Compound  System  Theory  Remark  Quadrupole coupling C_Q of ⁶⁷Zn [MHz]
melt-quenched amorphous InGaZnO₄ (quench rate 3 K/ps)  Zn atom (bonded to 4 O; 3.79 Å from the defect) at an O vacancy (charge +2; the missing O was bonded to 3 Ga; nearest metals Ga at 1.7 Å, Ga at 2.1 Å, Ga at 2.7 Å, Ga at 2.7 Å and In at 3.3 Å)  HSE06 on r2SCAN geometries  such values missed their lab check; a learned potential made the glass; includes a lasting rearrangement of the glass  14.4